Simulation summary

Formula  System  Functional  Remark  Shortest distance from the molecule's O to the surface's Pt [Å]  Net Bader charge of the adsorbed molecule [e]
bare (111) face of platinum  ethanol adsorbed, cell footprint 1.07 nm²  r2SCAN+rVV10  its electronic state is in doubt  2.28  0.11